Calculated properties

Q: What does MACE-MPA-0 (machine-learned potential) give for PbAl2HfO6 (Imm2, #44) (-3% (010) biaxial strain, out-of-plane dimension fixed)?
A: The energy relative to the unstrained cell is 28.43 meV/atom and the mean in-plane stress, positive in tension is -14.88 GPa.

Task: estimate the SevenNet-0 (machine-learned potential) result for KFe2As2 (I4/mmm, #139) (uniaxially strained by +0.5% along [100]).
Answer: volume 20.0 Å³ per atom

Task: estimate the TASK result for InGa2AlAs4 (Cm, #8).
Answer: hole mass (harmonic mean over directions) 0.197 m_e

Task: estimate the PBE0 result for Mg4ZnCdO6 (Pm) (-1% biaxial strain in the (001) plane).
Answer: theoretical smallest direct gap 4.957 eV